| crystal | system | method | remark | result |
|---|---|---|---|---|
| amorphous oxide of In and Zn in the atomic ratio 1:2 | Zn atom (bonded to 4 O; 3.95 Å from the defect) at an O vacancy with one H 4.2 Å away (charge -1; as H on metal; the missing O was bonded to 2 In and 2 Zn; the metals nearest to the vacant site are In at 1.6 Å, Zn at 2.0 Å, Zn at 2.5 Å, In at 3.1 Å and Zn at 3.3 Å) | LAK on r2SCAN geometries | such values missed their lab check; a learned potential made the glass; it may ionize in a larger cell; metals trap two of the electrons, and in HSE06 such forms are almost never as stable as charge +1 | C_Q (e²qQ/h) of ⁶⁷Zn 20.0 MHz |
| amorphous oxide of Ga and Zn in the atomic ratio 1:2 | Zn atom (bonded to 4 O; 3.28 Å from the defect) at an O vacancy holding two H (charge +2; as one H on metal and a hydroxyl; the missing O was bonded to 1 Ga and 3 Zn; nearest metals Ga at 1.7 Å, Zn at 2.3 Å, Zn at 2.8 Å, Zn at 3.0 Å and Zn at 3.4 Å) | HSE06 on r2SCAN geometries | such values missed their lab check; a learned potential made the glass | C_Q (e²qQ/h) of ⁶⁷Zn 20.9 MHz |
| amorphous In-Ga-Zn-O (In:Ga:Zn = 1:3:6) | Zn atom (bonded to 4 O at 1.91 to 2.10 Å), quenched structure 7, no defects | HSE06 on r2SCAN geometries | such values missed their lab check; a learned potential made the glass | C_Q (e²qQ/h) of ⁶⁷Zn 25.7 MHz |
| amorphous In-Ga-Zn oxide (In:Ga:Zn = 1:3:2) | Zn atom (bonded to 4 O; to 5 O without the defect; 3.16 Å from the defect) at an O vacancy with one H 2.5 Å away (charge -1; as H on metal; the missing O was bonded to 2 In, 1 Ga and 1 Zn; the metals nearest to the vacant site are In at 1.8 Å, In at 1.9 Å, Ga at 2.3 Å, Zn at 2.5 Å and Zn at 3.7 Å) | HSE06 on r2SCAN geometries | such values missed their lab check; a learned potential made the glass; metals trap two of the electrons, and in HSE06 such forms are almost never as stable as charge +1; the sign means little, as η is near 1 | C_Q (e²qQ/h) of ⁶⁷Zn -22.1 MHz |
| amorphous oxide of In and Zn in the atomic ratio 2:1 | Zn atom (neighbours O at 1.93, 1.94 and 2.06 Å; H at 1.74 Å; nearest metal Zn at 2.85 Å; 1.74 Å from the defect) at interstitial H (charge -1; as H on metal; nearest metals Zn at 1.7 Å, In at 1.9 Å, Zn at 2.8 Å, Zn at 3.0 Å and Zn at 3.4 Å) | r²SCAN | such values missed their lab check; a learned potential made the glass; usually not the lowest form at this charge; includes a lasting rearrangement of the glass | C_Q (e²qQ/h) of ⁶⁷Zn -24.8 MHz; η_Q 0.49 |
| amorphous oxide of Ga and Zn in the atomic ratio 5:1 | Zn atom (bonded to 4 O at 1.92 to 2.30 Å), quenched structure 5, no defects | r²SCAN | such values missed their lab check; a learned potential made the glass; the sign means little, as η is near 1 | C_Q (e²qQ/h) of ⁶⁷Zn -26.0 MHz; η_Q 1 |
| amorphous oxide of In and Zn in the atomic ratio 1:5 | Zn atom (bonded to 3 O; to 4 O without the defect; 2.22 Å from the defect) at an O vacancy (charge +2; the missing O was bonded to 4 Zn; nearest metals Zn at 1.9 Å, Zn at 2.2 Å, Zn at 2.5 Å, Zn at 2.5 Å and Zn at 3.3 Å) | HSE06 on r2SCAN geometries | such values missed their lab check; a learned potential made the glass | C_Q (e²qQ/h) of ⁶⁷Zn 55.2 MHz |
| amorphous oxide of Ga and Zn in the atomic ratio 1:1 | Zn atom (neighbours O at 1.92, 1.94 and 2.08 Å; H at 1.59 Å; nearest metal Zn at 2.83 Å; 1.59 Å from the defect) at interstitial H (charge -1; as H on metal; nearest metals Zn at 1.6 Å, Zn at 1.8 Å, Ga at 3.1 Å, Ga at 3.1 Å and Zn at 3.3 Å) | r²SCAN | such values missed their lab check; a learned potential made the glass; usually not the lowest form at this charge; the sign means little, as η is near 1 | C_Q (e²qQ/h) of ⁶⁷Zn 18.9 MHz; η_Q 0.87 |
| amorphous oxide of In and Zn in the atomic ratio 1:1 | Zn atom (bonded to 4 O; 2.74 Å from the defect) at an O vacancy (charge +2; the missing O was bonded to 2 In and 2 Zn; nearest metals In at 2.4 Å, In at 2.7 Å, Zn at 2.7 Å, Zn at 2.7 Å and Zn at 2.7 Å) | r²SCAN | such values missed their lab check; a learned potential made the glass | C_Q (e²qQ/h) of ⁶⁷Zn 24.6 MHz; η_Q 0.53 |
| amorphous oxide of In and Zn in the atomic ratio 1:3 | Zn atom (bonded to 4 O; 3.62 Å from the defect) at an O vacancy (charge +2; the missing O was bonded to 4 Zn; nearest metals Zn at 1.5 Å, Zn at 1.9 Å, Zn at 2.8 Å, Zn at 2.9 Å and Zn at 3.0 Å) | LAK on r2SCAN geometries | such values missed their lab check; a learned potential made the glass; includes a lasting rearrangement of the glass | C_Q (e²qQ/h) of ⁶⁷Zn -8.1 MHz |
| amorphous oxide of In and Zn in the atomic ratio 5:1 | Zn atom (bonded to 5 O; to 4 O without the defect; 2.47 Å from the defect) at interstitial H (charge -1; as a hydroxyl; nearest metals In at 2.4 Å, Zn at 2.5 Å, In at 2.7 Å, In at 2.9 Å and In at 2.9 Å) | LAK on r2SCAN geometries | such values missed their lab check; a learned potential made the glass; it may ionize in a larger cell; metals trap two of the electrons, and in HSE06 such forms are almost never as stable as charge +1 | C_Q (e²qQ/h) of ⁶⁷Zn -21.2 MHz |
| amorphous In-Ga-Zn-O (In:Ga:Zn = 1:1:2) | Zn atom (bonded to 4 O at 1.90 to 2.00 Å), quenched structure 8, no defects | HSE06 on r2SCAN geometries | such values missed their lab check; a learned potential made the glass | C_Q (e²qQ/h) of ⁶⁷Zn -11.1 MHz |
| amorphous In-Ga-Zn-O (In:Ga:Zn = 2:1:3) | Zn atom (bonded to 5 O; 3.80 Å from the defect) at an O vacancy holding one H (charge -1; as H on metal; the missing O was bonded to 2 In and 2 Zn; nearest metals Zn at 1.5 Å, In at 1.7 Å, Zn at 2.1 Å, In at 2.5 Å and In at 3.5 Å) | LAK on r2SCAN geometries | such values missed their lab check; a learned potential made the glass; it may ionize in a larger cell; metals trap two of the electrons, and in HSE06 such forms are almost never as stable as charge +1 | C_Q (e²qQ/h) of ⁶⁷Zn -21.2 MHz |
| amorphous oxide of Ga and Zn in the atomic ratio 2:1 | Zn atom (bonded to 4 O; 3.27 Å from the defect) at an O vacancy (charge +2; the missing O was bonded to 2 Ga and 1 Zn; nearest metals Zn at 2.4 Å, Ga at 2.5 Å, Ga at 2.8 Å, Ga at 2.9 Å and Zn at 3.3 Å) | r²SCAN | such values missed their lab check; a learned potential made the glass | C_Q (e²qQ/h) of ⁶⁷Zn 22.1 MHz; η_Q 0.27 |
| amorphous InGaZnO4 (cooled at 3 K/ps) | Zn atom (bonded to 4 O; 3.51 Å from the defect) at an O vacancy with one H 2.2 Å away (charge -1; as H on metal; the missing O was bonded to 2 Ga and 1 Zn; the metals nearest to the vacant site are Ga at 1.6 Å, Ga at 1.6 Å, Zn at 2.1 Å, Ga at 3.2 Å and Zn at 3.4 Å) | HSE06 on r2SCAN geometries | such values missed their lab check; a learned potential made the glass; metals trap two of the electrons, and in HSE06 such forms are almost never as stable as charge +1 | C_Q (e²qQ/h) of ⁶⁷Zn -22.3 MHz |
| amorphous Ga-Zn oxide (Ga:Zn = 1:5) | Zn atom (bonded to 5 O; 3.12 Å from the defect) at an O vacancy (charge 0; the missing O was bonded to 4 Zn; nearest metals Zn at 1.6 Å, Zn at 1.7 Å, Zn at 1.9 Å, Zn at 2.4 Å and Zn at 3.1 Å) | HSE06 on r2SCAN geometries | such values missed their lab check; a learned potential made the glass | C_Q (e²qQ/h) of ⁶⁷Zn -15.3 MHz |